* rhombohedral SrCu3 intermetallic (No. 166): PBEsol+D3 (remark: doubtful: it includes the strain energy of another functional's geometry) heat of formation 0.07 eV/atom
* orthorhombic ordered Hf0.5Zr0.5Se5 (No. 38): vdW-DF3-opt1 cell volume per atom 25.7 Å^3/atom
* tetragonal Mn3Co4Al intermetallic (No. 139): r2SCAN a 4.001 Å, c 11.38 Å
* Hf6VAs2 (P-62m): PET-MAD-S 1.6 (machine-learned potential) cell volume per atom 19.1 Å^3/atom
* trigonal VNbCSn (No. 164), substitutional Zr impurity at the vanadium site (Zr_V), 1 in every 8 substituted: HSE12s average DOS within approximately ±0.4 eV of the Fermi level 0.419 states/eV per atom
* orthorhombic sodium iron fluoride (NaFeF3) (No. 62), (001) slab, 8.1 Å thick film: HSE06 EA 2.06 eV
* cubic magnesium rhodium silicide (MgRh2Si) (No. 225), (110) slab, 10.5 Å thick film: r2SCAN+D3(BJ) WF 4.37 eV
* Mg3WO6 (R-3), Mo substituting for W (site 1 of 2), 1 in 4: SG4 calculated widest gap in the density of states around EF 2.731 eV, calculated E_gap (HOMO-LUMO) 2.731 eV